formula  symmetry  method  theoretical smallest direct gap [eV]
K2AsF7  C2/m, #12  r2SCAN  2.72
CsTl2BiBr6  P21  r2SCAN+rVV10  2.64